compound, space group, case, theory, remark, result
MoNTa(010) surface, Cm, film thickness 7.3 Å, HSE06, -, average DOS within approximately ±0.2 eV of the Fermi level 0.413 states/eV per atom
AlIr6Rh6Ti3, Fmm2, -, LDA, doubtful: it includes the strain energy of another functional's geometry, formation energy per atom -0.6 eV per atom
Ti4CrGa3, I4/mmm, "(100) surface, 10.7 Å film", AM05, -, average DOS within approximately ±0.2 eV of the Fermi level 0.838 states/eV per atom
MoRhZr6(100) surface, I4/mmm, film thickness 11.6 Å, BEEF-vdW, -, vacuum work function 4.1 eV
Co4Ge6Mn, I-42m, -, PBEsol+SOC, -, magnetization M 0.4 μB/atom
AlTi2W(110) surface, P4/mmm, film thickness 4.6 Å, PET-MAD-S 1.6 (machine-learned potential), -, γ_surf 2.3 J/m^2
AuGaZr, Pnma, "silicon atom occupying a gallium lattice site (Si_{Ga}), substituted fraction x = 1/8", PBEsol, -, average DOS within approximately ±0.4 eV of the Fermi level 0.427 states/eV per atom
AsAuCa(11-20) surface, P-6m2, film thickness 19.5 Å, BEEF-vdW, -, vacuum work function 4.1 eV
CoFe3Ni6(010) surface, P21/m, film thickness 8.0 Å, HSE06, -, average DOS within approximately ±0.2 eV of the Fermi level 0.209 states/eV per atom; electron spin polarization in an energy window around EF 17.82 %; largest on-site spin moment 3.479 μB
BaCoS2O8, C2/m, -, r2SCANh, -, calculated max. energy gap near EF 3.647 eV; calculated energy gap between occupied and unoccupied states 3.647 eV; largest on-site spin moment 2.701 μB
Co2Fe4Mn3Ni(110) surface, Pmmm, film thickness 4.0 Å, PBEsol, doubtful, average DOS within approximately ±0.2 eV of the Fermi level 1.213 states/eV per atom; electron spin polarization in an energy window around EF -34.37 %; largest on-site spin moment 3.565 μB
HfSe6TaZr, R3, "2D sheet, 1L", r2SCAN+D3(BJ), -, vacuum work function 5.0 eV
Ba2PtSi, Amm2, -, r2SCAN+SOC, -, average DOS within approximately ±0.2 eV of the Fermi level 0.489 states/eV per atom
Cs2MgSnTe4, I-42m, "(100) surface, 13.6 Å film", N12-SX, doubtful: it includes the strain energy of another functional's geometry, γ_surf 0.1 J/m^2
La3SrZn2(101) surface, P4/mmm, film thickness 14.5 Å, r²SCAN, -, vacuum work function 3.0 eV
Mg15Mn, P-6m2, "neutral magnesium vacancy (V_{Mg}) (site 5 of 5), supercell of 48 atoms", PBEsol, -, mean outward displacement of first-shell atoms from the defect site -0.039 angstrom; maximum host-atom displacement 0.132 angstrom
Ca3Mn2O7, Cmc21, "Re substituting for Mn, 1 in 8", r2SCAN+rVV10, "not the ground state; doubtful: the moment doesn't fit the electron count, so bands are partly filled on this k-mesh", total spin moment per cell 23.78 μB; largest on-site spin moment 2.903 μB
Hf2Ti4In2C, I4/mmm, "neutral Ti-on-Hf antisite, 36-atom cell", HISS, -, average DOS within approximately ±0.4 eV of the Fermi level 0.591 states/eV per atom
HfPd4Sc3, R-3m, "tungsten atom occupying a hafnium lattice site (W_{Hf}), substituted fraction x = 1/4", AM05, doubtful: it includes the strain energy of another functional's geometry, substitutional energy 2.9 eV
LuO2Sc(11-20) surface, R-3m, film thickness 8.6 Å, PBEsol, -, calculated energy gap 0.0 eV
Pb3SSe2(010) surface, P21/m, film thickness 6.4 Å, WC, -, ionisation energy 4.6 eV
AlAs3Ga3P(11-20) surface, P3m1, film thickness 7.9 Å, r²SCAN, -, γ_surf 0.7 J/m^2
Hf2Pd2Au, Cmcm, "(110) surface, 9.3 Å film", OFR2, doubtful: it includes the strain energy of another functional's geometry, γ_surf 1.9 J/m^2
W3VS7Te, P3m1, "neutral S vacancy (site 4 of 7), 36-atom cell, from the pure elements", PET-OMat-S (machine-learned potential), doubtful: it includes the strain energy of another functional's geometry, formation energy 3.1 eV